A pair made of a germanium atom occupying a silicon lattice site and an oxygen interstitial (Ge_Si–O_i) in α-quartz silica [P3221] (charge +2, spin 1, about C1 symmetry, nucleus: O with 1 O at 1.22 Å and 1 Si at 1.93 Å, 1.22 Å from the atom with the most spin) was studied in r2SCAN on HSE06 geometries (remark: in a test radical the isotropic part was over 25% off the all-electron value), where its isotropic part of the ¹⁷O hyperfine tensor equals -54.8 MHz and its anisotropic part b of the ¹⁷O hyperfine interaction (A∥ = a_iso + 2b) equals 33.4 MHz. Within r2SCAN on HSE06 geometries, a pair made of a missing aluminum atom and the hydrogen interstitial (v_Al–H_i) in corundum (aluminum oxide) (charge 0, spin 1, about C1 symmetry, nucleus: O with 4 Al at 1.87 to 2.01 Å, 2.5 Å from the atom with the most spin) (remark: the ground state is unsure; in a test radical the isotropic part was over 25% off the all-electron value) is found to have an isotropic part of the ¹⁷O hyperfine tensor of -10.5 MHz and an anisotropic part b of the ¹⁷O hyperfine interaction (A∥ = a_iso + 2b) of -10.5 MHz.